{"formula": "the gas-phase dissociation BOBr⁺ → BO⁺ + Br", "xc": "ωB97M-V//ωB97X-D3(BJ)", "remark": "not checked against measurements", "ΔE of dissociation at 0 K [eV]": 5.36}
{"formula": "gas-phase dissociation TaMeCl2⁻ → TaCl2 + CH3⁻", "xc": "ωB97M-V//ωB97X-D3(BJ)", "remark": "not checked against measurements; a ground state's spin is unsure", "ΔE of dissociation at 0 K [eV]": 4.20}
{"formula": "gas-phase dissociation GaHMeCl⁻ → GaHCl + CH3⁻", "xc": "ωB97M-V//ωB97X-D3(BJ)", "remark": "not checked against measurements", "ΔE of dissociation at 0 K [eV]": 3.67}
{"formula": "gas-phase dissociation MoCp(allyl)⁺ → Mo(allyl) + Cp⁺", "xc": "ωB97M-V//ωB97X-D3(BJ)", "remark": "not checked against measurements; a ground state's spin is unsure", "ΔE of dissociation at 0 K [eV]": 6.64}
{"formula": "the gas-phase dissociation InMe3(CO)⁺ → InMe2(CO)⁺ + CH3", "xc": "ωB97M-V//ωB97X-D3(BJ)", "remark": "not checked against measurements", "ΔE of dissociation at 0 K [eV]": 0.46}
{"formula": "NbOF2 + F⁺ dissociation channel of isolated NbOF3⁺", "xc": "ωB97M-V//ωB97X-D3(BJ)", "remark": "not checked against measurements", "ΔE of dissociation at 0 K [eV]": 11.48}
{"formula": "gas-phase dissociation NiF(dmamp)⁻ → NiF + dmamp⁻", "case": "dmamp: 1-dimethylamino-2-methyl-2-propoxo", "xc": "ωB97M-V//ωB97X-D3(BJ)", "remark": "not checked against measurements", "ΔE of dissociation at 0 K [eV]": 3.44}
{"formula": "gas-phase dissociation Si(iPr)Cl2⁺ → SiCl2 + iPr⁺", "xc": "ωB97M-V//ωB97X-D3(BJ)", "remark": "not checked against measurements", "ΔE of dissociation at 0 K [eV]": 1.88}
{"formula": "gas-phase reaction In(SH)2⁻ → In(SH)⁻ + SH", "xc": "ωB97M-V//ωB97X-D3(BJ)", "remark": "not checked against measurements", "ΔE of dissociation at 0 K [eV]": 3.59}
{"formula": "gas-phase reaction MgI2⁻ → MgI + I⁻", "xc": "ωB97M-V//ωB97X-D3(BJ)", "remark": "not checked against measurements", "ΔE of dissociation at 0 K [eV]": 1.66}
{"formula": "the gas-phase dissociation S(OMe)2⁺ → S(OMe)⁺ + OCH3", "xc": "ωB97M-V//ωB97X-D3(BJ)", "remark": "not checked against measurements", "ΔE of dissociation at 0 K [eV]": 3.47}
{"formula": "the gas-phase dissociation SiFI2⁺ → SiI2⁺ + F", "xc": "ωB97M-V//ωB97X-D3(BJ)", "remark": "not checked against measurements", "ΔE of dissociation at 0 K [eV]": 5.84}
{"formula": "gas-phase reaction RuO2(OH)2⁻ → RuO(OH)2 + O⁻", "xc": "ωB97M-V//ωB97X-D3(BJ)", "remark": "not checked against measurements; unsure, as CCSD(T) disagrees; a ground state's spin is unsure", "ΔE of dissociation at 0 K [eV]": 5.04}
{"formula": "the gas-phase dissociation COF2⁺ → FCO + F⁺", "xc": "ωB97M-V//ωB97X-D3(BJ)", "remark": "not checked against measurements", "ΔE of dissociation at 0 K [eV]": 9.87}
{"formula": "gas-phase dissociation Zn(OH)(hfac)⁺ → Zn(OH) + hfac⁺ (rearranged)", "case": "hfac: hexafluoroacetylacetonato", "xc": "ωB97M-V//ωB97X-D3(BJ)", "remark": "not checked against measurements", "ΔE of dissociation at 0 K [eV]": 4.41}
{"formula": "gas-phase dissociation pyrimidine⁺ (rearranged) → C4H3N2⁺ (SMILES [c]1cncnc1) + H", "xc": "ωB97M-V//ωB97X-D3(BJ)", "remark": "not checked against measurements", "ΔE of dissociation at 0 K [eV]": 4.47}
{"formula": "gas-phase dissociation Al(tBu)⁺ → Al⁺ + tBu", "xc": "ωB97M-V//ωB97X-D3(BJ)", "remark": "not checked against measurements", "ΔE of dissociation at 0 K [eV]": 1.26}
{"formula": "AlBr2(CO) + Br⁺ dissociation channel of isolated AlBr3(CO)⁺", "xc": "ωB97M-V//ωB97X-D3(BJ)", "remark": "not checked against measurements", "ΔE of dissociation at 0 K [eV]": 6.00}
{"formula": "gas-phase dissociation SbCl3(PH3)⁺ (in loosely held pieces) → SbCl3 + PH3⁺", "xc": "ωB97M-V//ωB97X-D3(BJ)", "remark": "not checked against measurements; DFT may falsely share the charge between the ion's pieces", "ΔE of dissociation at 0 K [eV]": 0.98}
{"formula": "the gas-phase dissociation C2F3I⁺ → C2F3 + I⁺", "case": "parent molecule: trifluoroiodoethylene", "xc": "ωB97M-V//ωB97X-D3(BJ)", "remark": "not checked against measurements", "ΔE of dissociation at 0 K [eV]": 4.00}
{"formula": "gas-phase dissociation SnMe3(NH2)⁺ → SnMe3 + NH2⁺", "xc": "ωB97M-V//ωB97X-D3(BJ)", "remark": "not checked against measurements", "ΔE of dissociation at 0 K [eV]": 6.24}
{"formula": "gas-phase reaction TaI5⁻ → TaI4 + I⁻", "xc": "ωB97M-V//ωB97X-D3(BJ)", "remark": "not checked against measurements", "ΔE of dissociation at 0 K [eV]": 2.09}
{"formula": "the gas-phase dissociation GaCl2(PH3)⁻ (in loosely held pieces) → GaCl2⁻ + PH3", "xc": "ωB97M-V//ωB97X-D3(BJ)", "remark": "not checked against measurements", "ΔE of dissociation at 0 K [eV]": 0.13}
{"formula": "the gas-phase dissociation TiHCl2⁻ → TiHCl + Cl⁻", "xc": "ωB97M-V//ωB97X-D3(BJ)", "remark": "not checked against measurements", "ΔE of dissociation at 0 K [eV]": 2.89}
{"formula": "gas-phase dissociation MoCl(PMe3)⁺ → Mo(PMe3)⁺ + Cl", "xc": "ωB97M-V//ωB97X-D3(BJ)", "remark": "not checked against measurements", "ΔE of dissociation at 0 K [eV]": 3.50}
{"formula": "the gas-phase dissociation Sn(OH)(dmamp)⁺ → Sn(OH)⁺ + dmamp", "case": "dmamp: 1-dimethylamino-2-methyl-2-propoxo", "xc": "ωB97M-V//ωB97X-D3(BJ)", "remark": "not checked against measurements", "ΔE of dissociation at 0 K [eV]": 3.10}
{"formula": "gas-phase dissociation CH2=C=O⁻ → CHCO⁻ + H", "case": "parent molecule: ketene", "xc": "ωB97M-V//ωB97X-D3(BJ)", "remark": "not checked against measurements; the ion is at best metastable", "ΔE of dissociation at 0 K [eV]": 1.95}
{"formula": "gas-phase dissociation Hf(vinyl)4⁻ → Hf(vinyl)3⁻ + C2H3", "xc": "ωB97M-V//ωB97X-D3(BJ)", "remark": "not checked against measurements", "ΔE of dissociation at 0 K [eV]": 3.75}
{"formula": "reaction AlCl(OH)⁺(g) → Al(OH)⁺(g) + Cl(g)", "xc": "ωB97M-V//ωB97X-D3(BJ)", "remark": "not checked against measurements", "ΔE of dissociation at 0 K [eV]": 4.44}
{"formula": "the gas-phase dissociation W(CF3)F5⁺ (rearranged) → W(CF3)F4⁺ (rearranged) + F", "xc": "ωB97M-V//ωB97X-D3(BJ)", "remark": "not checked against measurements", "ΔE of dissociation at 0 K [eV]": 4.24}
{"formula": "gas-phase dissociation nPrCOOH⁺ (rearranged) → CH3CH2CH2CO + OH⁺", "case": "parent molecule: butyric acid", "xc": "ωB97M-V//ωB97X-D3(BJ)", "remark": "not checked against measurements", "ΔE of dissociation at 0 K [eV]": 8.31}
{"formula": "the gas-phase dissociation InCpMe⁻ (rearranged) → InMe + Cp⁻", "xc": "ωB97M-V//ωB97X-D3(BJ)", "remark": "not checked against measurements", "ΔE of dissociation at 0 K [eV]": 1.18}